Simulation summary

- Mo2S4V (space group C2/m, No. 12): OFR2 (remark: not the ground state) net moment 0.37 μB per atom
- YLu3Co4C4 (space group I-42m): PBEsol energy of formation -0.37 eV per atom